DFT-HSE06 run on SnCd2Cs2Te4 in C2/m, (010) slab, 4.6 Å thin film finished: calculated smallest direct gap = 2.120 eV
DFT-PBEsol run on CsH4AlO2F4 in C2/c, neutral H vacancy (site 2 of 2), 24-atom cell finished: net spin moment of the cell = 1 μB